Computed values

## Y2HgS4 in Fd-3m, temperature: 300
PET-OMAD, anharmonic (SCPH), static frequency at 300 K, on a structure that the potential relaxed and DFT didn't results
static SCPH frequency of the lowest zone-center optical mode at 300 K using an MLIP: 53 cm^-1

## monoclinic Ca₂Ti₃O₈ in C2/m, No. 12, temperature: 300
PET-MAD, anharmonic (SCPH), static frequency at 300 K, on a structure that the potential relaxed and DFT didn't results
static SCPH frequency of the lowest zone-center optical mode at 300 K using an MLIP: 106 cm^-1

## CrB-type YSi, temperature: 300
PET-OMAD, anharmonic (SCPH), static frequency at 300 K, on a structure that the potential relaxed and DFT didn't results
static SCPH frequency of the lowest zone-center optical mode at 300 K using an MLIP: 149 cm^-1

## HgCd3P2I2 in P21, temperature: 300
PET-MAD, anharmonic (SCPH), static frequency at 300 K (on a structure that the potential relaxed and DFT didn't) results
static SCPH frequency of the lowest zone-center optical mode at 300 K using an MLIP: 23 cm^-1

## Rb2NaYSb2 in P-4m2, temperature: 300
PET-MAD, anharmonic (SCPH), static frequency at 300 K, on a structure that the potential relaxed and DFT didn't results
static SCPH frequency of the lowest zone-center optical mode at 300 K using an MLIP: 54 cm^-1

## hexagonal Ca₃SnO in P6₃/mmc, No. 194, temperature: 300
PET-OMat, anharmonic (SCPH), static frequency at 300 K, on a structure that the potential relaxed and DFT didn't results
static SCPH frequency of the lowest zone-center optical mode at 300 K using an MLIP: 66 cm^-1

## tetragonal AgCd₄P₃ in I4̄m2, No. 119, temperature: 300
PET-OMAD, anharmonic (SCPH), static frequency at 300 K (on a structure that the potential relaxed and DFT didn't) results
static SCPH frequency of the lowest zone-center optical mode at 300 K using an MLIP: 14 cm^-1

## tetragonal K₂BaSnTe₄ in I4̄2m, No. 121, temperature: 300
PET-OMAD, anharmonic (SCPH), static frequency at 300 K (on a structure that the potential relaxed and DFT didn't) results
static SCPH frequency of the lowest zone-center optical mode at 300 K using an MLIP: 39 cm^-1

## antiperovskite Ca₃SbN, temperature: 300
PET-MAD, anharmonic (SCPH), static frequency at 300 K, on a structure that the potential relaxed and DFT didn't results
static SCPH frequency of the lowest zone-center optical mode at 300 K using an MLIP: 116 cm^-1

## LiLaPo2 in R-3m, temperature: 300
PET-MAD, anharmonic (SCPH), static frequency at 300 K, on a structure that the potential relaxed and DFT didn't results
static SCPH frequency of the lowest zone-center optical mode at 300 K using an MLIP: 63 cm^-1

## rhombohedral CsBiF₄ in R3̄m, No. 166, temperature: 300
PET-OMAD, anharmonic (SCPH), static frequency at 300 K (on a structure that the potential relaxed and DFT didn't) results
static SCPH frequency of the lowest zone-center optical mode at 300 K using an MLIP: 13 cm^-1

## orthorhombic SrBiO₂Cl in Cmcm, No. 63, temperature: 300
PET-MAD, anharmonic (SCPH), static frequency at 300 K, on a structure that the potential relaxed and DFT didn't results
static SCPH frequency of the lowest zone-center optical mode at 300 K using an MLIP: 79 cm^-1

## hexagonal LiCdSb in P6₃mc, No. 186, temperature: 300
PET-OMAD, anharmonic (SCPH), static frequency at 300 K (on a structure that the potential relaxed and DFT didn't) results
static SCPH frequency of the lowest zone-center optical mode at 300 K using an MLIP: 43 cm^-1

## RbSbTe2 in R-3m, temperature: 300
PET-OMAD, anharmonic (SCPH), static frequency at 300 K (on a structure that the potential relaxed and DFT didn't) results
static SCPH frequency of the lowest zone-center optical mode at 300 K using an MLIP: 53 cm^-1

## tetragonal CaWO₄ in I4₁/a, No. 88, temperature: 300
PET-MAD, anharmonic (SCPH), static frequency at 300 K, on a structure that the potential relaxed and DFT didn't results
static SCPH frequency of the lowest zone-center optical mode at 300 K using an MLIP: 84 cm^-1

## calcite-type GaBO₃, temperature: 300
PET-MAD, anharmonic (SCPH), static frequency at 300 K, on a structure that the potential relaxed and DFT didn't results
static SCPH frequency of the lowest zone-center optical mode at 300 K using an MLIP: 213 cm^-1

## tetragonal Cs₂NaBiO₄ in I4̄, No. 82, temperature: 300
PET-OMAD, anharmonic (SCPH), static frequency at 300 K (on a structure that the potential relaxed and DFT didn't) results
static SCPH frequency of the lowest zone-center optical mode at 300 K using an MLIP: 38 cm^-1

## rhombohedral CuScS₂ in R3̄m, No. 166, temperature: 300
PET-MAD, anharmonic (SCPH), static frequency at 300 K, on a structure that the potential relaxed and DFT didn't results
static SCPH frequency of the lowest zone-center optical mode at 300 K using an MLIP: 72 cm^-1